Simulation summary

Task: estimate the DFT-r2SCAN result for CaGd5Y2N8 (I4/mmm, No. 139).
Answer: average volume per atom 15 Å³ per atom

Task: estimate the DFT-r2SCAN result for Fe2Co4ZnAl (P4/mmm, No. 123).
Answer: formation enthalpy -0.2 eV/atom

Task: estimate the DFT-r2SCAN result for a (100)-oriented Cu4GeS4 surface (P2_1/c, No. 14) (remark: perhaps lowered by a distortion).
Answer: specific surface energy 0.5 J m⁻²

Q: What does DFT-r2SCAN give for MgPt5Ag2 (P4/mmm, No. 123)?
A: The magnetic moment per atom is 0.0 μ_B/atom.

Q: What does HSE06+D3 give for LuBiO4 (P2_1/c, No. 14)?
A: The calculated VBM–CBM gap is 2.4 eV.

Task: estimate the DFT-r2SCAN result for Co5Ge (Cmme).
Answer: calculated VBM–CBM gap 0.0 eV

Q: What does DFT-r2SCAN give for TaWCoPb (I4/mmm, No. 139) (remark: the magnetic order is undecided)?
A: The magnetic moment per atom is 0.0 μ_B/atom.

Q: What does DFT-r2SCAN give for B37N35 (P3m1, No. 156)?
A: The density ρ is 2.18 g/cm³, the energy relative to competing phases is 65 meV atom⁻¹ and the E_coh is 6.79 eV/atom.

Q: What does RPBE give for Ti2ReNi2Ga (P-3m1, No. 164) (remark: −1.81 eV on another face)?
A: The RPBE E_ad(CO) is -1.48 eV.

Task: estimate the DFT-r2SCAN result for a (001)-oriented Gd2Si2O7 surface (P2_1/c, No. 14).
Answer: specific surface energy 0.9 J m⁻²

Task: estimate the DFT-HSE06 result for MgSi2O5 (Cmme, No. 67).
Answer: calculated min. direct gap 6.87 eV

Task: estimate the DFT-PBEsol result for Pd5ZnI (P4/mmm).
Answer: formation enthalpy -0.2 eV/atom